Task: estimate the r2SCAN meta-GGA result for TiMnRhGa intermetallic (space group I-4m2).
Answer: ΔEf -0.59 eV/atom

Task: estimate the r2SCAN meta-GGA result for GdTmCu2O4 (space group P-3m1).
Answer: ΔEf -2.58 eV/atom

Task: estimate the r2SCAN meta-GGA result for ScTi5In2 intermetallic (space group Amm2).
Answer: ΔEf -0.20 eV/atom

Task: estimate the r2SCAN meta-GGA result for Zn12Bi intermetallic (space group I4/mmm).
Answer: ΔEf 0.10 eV/atom

Task: estimate the r2SCAN meta-GGA result for PdPt3S4 (space group P42/m).
Answer: ΔEf -0.50 eV/atom

Task: estimate the r2SCAN meta-GGA result for zinc tin sulfide (Zn2SnS4) (space group I-42m).
Answer: ΔEf -0.73 eV/atom

Q: What does r2SCAN meta-GGA give for ordered Mg2RuGe0.5Si0.5 (space group P-6m2)?
A: The ΔEf is -0.30 eV/atom.

Q: What does r2SCAN+rVV10 give for Sb2AsSe2 (space group C2/m)?
A: The ΔEf is -0.20 eV/atom.